Computed values

formula & space group & system & theory & remark & result \\
\hline
the aqueous cleavage of the Si-Si bond of SiH2(SiH3)-SiH3 (a cluster model of silicon) by F⁻ & - & 4 further explicit waters, etchant at 1 mol/L, associative path & r2SCAN-D4/SMD//B3LYP-D4 & this method missed its lab check & ΔG(separated reactants → product complex) at 25 °C -17.0 kJ/mol \\
magnesium substituting for copper at the coincidence interface of Al-terminated θ-phase CuAl2(001) with TiN(001) & - & 1 solute per 0.72 nm², 1:4 surface unit cell match, twist angle 0°, TiN strain 0.3% and 0.3% & r²SCAN & not checked against measurements; an idealized interface, with no sites tried inside the TiN & segregation energy at the most stable site, relative to a substitutional site in bulk CuAl2 (negative = favorable segregation) 0.15 eV \\
a free-standing (-111) film of 6 cation layers cut from monoclinic (P21/c) ZrO2 & - & bare, doped with 2 Sc for Zr and 1 O vacancy per 44 Å² cell, dopants in the outermost cation layer & r2SCAN+rVV10 & not checked against measurements & average effective coordination number of Sc 5.3; mean distance from Sc to its bonded neighbours 2.111 Å; average net Bader charge per Sc atom 2.09 e; nearest-neighbor Sc–Sc distance 3.26 Å; minimum distance between Sc and the oxygen vacancy 2.27 Å; mean change in the vectors of bonds distant from the dopant sites 0.01 Å \\
BN & F-43m & C on B's site next to C on B's site, in its lowest form at each charge & r²SCAN & not checked against measurements & lowest eigenvalue of the elastic dipole tensor in charge state 0 (positive for lattice expansion) -5.6 eV; median of the three elastic dipole tensor eigenvalues for the defect with charge 0 (positive when the crystal tends to expand) 12.1 eV; largest eigenvalue of the defect force-dipole tensor at charge 0 (positive when the defect expands the lattice) 12.4 eV \\
P3̅m1 HfS2 with Ta at 6.2×10²⁰ cm⁻³ on 4.17% of Hf sites & - & 3D bulk layered phase, charge-neutral ordered dopants, undoped r2SCAN+rVV10 cell, -3m dopant site, no spin-orbit & r2SCAN on r2SCAN+rVV10 geometries & not checked against measurements; another form is close in energy, and other methods may prefer it; its carriers are neither clearly free nor bound & M_tot per dopant 0.96 Bohr magnetons; atom-resolved magnetic moment M(Ta) 0.37 Bohr magnetons; magnetic moment μNN on the neighbors of Ta 0.01 Bohr magnetons \\
gaseous GaCl2(AsH3) & - & name: (arsine)dichlorogallium & binary-encounter-Bethe (BEB) theory on Hartree-Fock orbitals with an ωB97M-V threshold & this method missed its lab check & maximum total electron ionization cross section σ_max 14.1 Å² \\
Ge-doped Σ3 (112)[1-10] symmetric tilt grain boundary in bcc W & - & solute coverage of one atom per 0.74 nm² & PBEsol & only its sign in r2SCAN was checked against measurements & effect of solute on work of separation, per solute atom, Rice-Wang (positive = cohesion-enhancing, negative = embrittling), ground-state solute site on either fracture surface -2.22 eV \\
additional zirconium atom in the amorphous Ti42Si8N50 matrix & - & largest interstitial voids as initial sites, relaxed, arithmetic mean over sites & RPBE on r2SCAN geometries & not checked against measurements; a learned potential made the glass & E_sol (ref. bulk Zr) -1.29 eV \\
rhombohedral LaAlO3 & R-3c & Ru on La's site & DD-RSH-CAM & - & zero-phonon line (ZPL) for hole capture at q = -1 3.36 eV; relaxation energy E_rel (hole capture, initial charge -1) 1.05 eV; mean phonon energy Eph for capture of a hole by the -1 charge state 71 meV; lower-bound estimate of the Huang–Rhys parameter S for hole trapping in charge state -1 14.9; crossing-point barrier for nonradiative multiphonon hole capture by the center in charge state -1 1.27 eV; emission maximum assuming radiative hole capture by a center of charge -1 2.31 eV \\
the gas-phase protolysis TaH2Br3 + H2 → TaH3Br2 + HBr & - & - & transition-state theory with Eckart tunneling on r2SCAN-D4//ωB97X-D3(BJ) & the same calculation in ωB97M-V missed its lab check on rates & common logarithm of the high-pressure limiting rate coefficient in cm³ molecule⁻¹ s⁻¹ at 100 °C -31.9; common logarithm of the high-pressure limiting rate coefficient in cm³ molecule⁻¹ s⁻¹ at 200 °C -27.5; common logarithm of the high-pressure limiting rate coefficient in cm³ molecule⁻¹ s⁻¹ at 300 °C -24.7; common logarithm of the high-pressure limiting rate coefficient in cm³ molecule⁻¹ s⁻¹ at 400 °C -22.6 \\
the gas-phase ion-pair formation e⁻ + LaCl3(py) → LaCl2(py)⁺ (rearranged) + Cl⁻ + e⁻ & - & py: pyridine & PBE0-D3(BJ)//ωB97X-D3(BJ) & not checked against measurements & thermochemical threshold at 0 K 6.83 eV \\
Ni(dmap)2 adsorbed on Ni/Si-terminated NiSi(010) (axes b < a < c) & - & dmap: 1-dimethylamino-2-propoxide & rev-vdW-DF2 & this method missed its lab check; some starts fell apart, so it may be short-lived & E_ads (negative if bound) -3.67 eV; formation energy E_f with respect to solid nickel and gaseous CH4, H2O, NH3 and H2 6.15 eV \\